According to DFT-r2SCAN, TaCo2 in Fd-3m (remark: doubtful; without LO-TO splitting) has a highest phonon wavenumber at q = 0 (without LO–TO splitting) of 379 cm⁻¹.
At the MACE-MPA-0 (machine-learned potential) level, Nb3TaRu4 in P4/mmm (remark: without LO-TO splitting) shows a highest phonon wavenumber at q = 0 (without LO–TO splitting) of 201 cm⁻¹.